DFT results

At the r2SCAN ΔSCF level, Nb on Hf's site next to Sr on Hf's site in monoclinic HfO2 [P21/c] (charge -1, atom: O with 1 Nb at 1.87 Å, 1 Hf at 2.11 Å and 1 Sr at 2.47 Å, 1.9 Å from the defect) (remark: such values missed their lab check) shows an O 1s BE shift referenced to the same crystallographic site in the pristine host of -0.07 eV, an O 1s XPS chemical shift vs. the mean of all oxygen sites in the defect-free crystal of -0.31 eV, an initial-state component of the oxygen 1s XPS chemical shift, referenced to the same crystallographic site in the defect-free host of 0.28 eV and a ΔEB(O 1s) due to final-state effects (vs. the same site in the pristine host) of -0.35 eV.